First-principles data

## tetragonal MgCuIn₂ [P4mm]
DFT-r2SCAN results
imaginary dielectric function ε2 (interband only) at 0.5 eV: 63
imaginary dielectric function ε2 (interband only) at 0.75 eV: 78
imaginary dielectric function ε2 (interband only) at 1 eV: 43
imaginary dielectric function ε2 (interband only) at 1.25 eV: 39
imaginary dielectric function ε2 (interband only) at 1.5 eV: 33
imaginary dielectric function ε2 (interband only) at 2 eV: 14

## Sr2PdZn3 [Fmmm]
DFT-r2SCAN results
imaginary dielectric function ε2 (interband only) at 0.5 eV: 96
imaginary dielectric function ε2 (interband only) at 0.75 eV: 32
imaginary dielectric function ε2 (interband only) at 1 eV: 14
imaginary dielectric function ε2 (interband only) at 1.25 eV: 17
imaginary dielectric function ε2 (interband only) at 1.5 eV: 21
imaginary dielectric function ε2 (interband only) at 2 eV: 8.2

## V3SiN [Cmcm]
DFT-r2SCAN results
imaginary dielectric function ε2 (interband only) at 0.5 eV: 96
imaginary dielectric function ε2 (interband only) at 0.75 eV: 63
imaginary dielectric function ε2 (interband only) at 1 eV: 40
imaginary dielectric function ε2 (interband only) at 1.25 eV: 34
imaginary dielectric function ε2 (interband only) at 1.5 eV: 34
imaginary dielectric function ε2 (interband only) at 2 eV: 26

## ZrNb2Mo [Immm]
DFT-r2SCAN results
imaginary dielectric function ε2 (interband only) at 0.5 eV: 76
imaginary dielectric function ε2 (interband only) at 0.75 eV: 37
imaginary dielectric function ε2 (interband only) at 1 eV: 30
imaginary dielectric function ε2 (interband only) at 1.25 eV: 31
imaginary dielectric function ε2 (interband only) at 1.5 eV: 28
imaginary dielectric function ε2 (interband only) at 2 eV: 25

## orthorhombic Zr₃SnC [Cmcm]
DFT-r2SCAN results
imaginary dielectric function ε2 (interband only) at 0.5 eV: 37
imaginary dielectric function ε2 (interband only) at 0.75 eV: 26
imaginary dielectric function ε2 (interband only) at 1 eV: 18
imaginary dielectric function ε2 (interband only) at 1.25 eV: 17
imaginary dielectric function ε2 (interband only) at 1.5 eV: 18
imaginary dielectric function ε2 (interband only) at 2 eV: 15

## hexagonal Sc₃Mg₂Ni₃ [P6₃/mcm]
DFT-r2SCAN results
imaginary dielectric function ε2 (interband only) at 0.5 eV: 73
imaginary dielectric function ε2 (interband only) at 0.75 eV: 63
imaginary dielectric function ε2 (interband only) at 1 eV: 51
imaginary dielectric function ε2 (interband only) at 1.25 eV: 27
imaginary dielectric function ε2 (interband only) at 1.5 eV: 25
imaginary dielectric function ε2 (interband only) at 2 eV: 16

## rock-salt GeS [Fm3̄m]
DFT-r2SCAN results
imaginary dielectric function ε2 (interband only) at 0.5 eV: 8.4
imaginary dielectric function ε2 (interband only) at 0.75 eV: 14
imaginary dielectric function ε2 (interband only) at 1 eV: 19
imaginary dielectric function ε2 (interband only) at 1.25 eV: 25
imaginary dielectric function ε2 (interband only) at 1.5 eV: 35
imaginary dielectric function ε2 (interband only) at 2 eV: 40

## monoclinic La₂Ni₂InAl [Cm]
DFT-r2SCAN results
imaginary dielectric function ε2 (interband only) at 3 eV: 15
imaginary dielectric function ε2 (interband only) at 5 eV: 6.8

## orthorhombic LiCa₄Ag₃ [Pmm2]
DFT-r2SCAN results
imaginary dielectric function ε2 (interband only) at 0.5 eV: 81
imaginary dielectric function ε2 (interband only) at 0.75 eV: 43
imaginary dielectric function ε2 (interband only) at 1 eV: 23
imaginary dielectric function ε2 (interband only) at 1.25 eV: 16
imaginary dielectric function ε2 (interband only) at 1.5 eV: 11
imaginary dielectric function ε2 (interband only) at 2 eV: 5.4

## Sr2Zn4Ga3Ge [P-4m2]
DFT-r2SCAN results
imaginary dielectric function ε2 (interband only) at 0.5 eV: 64
imaginary dielectric function ε2 (interband only) at 0.75 eV: 36
imaginary dielectric function ε2 (interband only) at 1 eV: 22
imaginary dielectric function ε2 (interband only) at 1.25 eV: 17
imaginary dielectric function ε2 (interband only) at 1.5 eV: 19
imaginary dielectric function ε2 (interband only) at 2 eV: 13

## tetragonal Mg₂FeRh₃ [P4/mmm]
DFT-r2SCAN results
imaginary dielectric function ε2 (interband only) at 3 eV: 14
imaginary dielectric function ε2 (interband only) at 5 eV: 5.1

## Ba2Ga5Ge3 [Ibam]
DFT-r2SCAN results
imaginary dielectric function ε2 (interband only) at 0.5 eV: 53
imaginary dielectric function ε2 (interband only) at 0.75 eV: 41
imaginary dielectric function ε2 (interband only) at 1 eV: 24
imaginary dielectric function ε2 (interband only) at 1.25 eV: 18
imaginary dielectric function ε2 (interband only) at 1.5 eV: 18
imaginary dielectric function ε2 (interband only) at 2 eV: 20